First-principles data

Calculations on Ga₃BP₄ in P-4m2 (Pmm2 configuration) with RPA@r²SCAN yield an energy relative to the P-4m2 ordering of 0.140 meV per atom.

Calculations on CuRbGeF₆ in P312 with LDA yield a calculated direct band gap of 0.398 eV.